formula; symmetry; theory; calculated E_gap [eV]
Zn3LiRbO4; #8; HSE06 hybrid DFT; 3.43
Ca3SbBO3; #194; HSE06 hybrid DFT; 2.89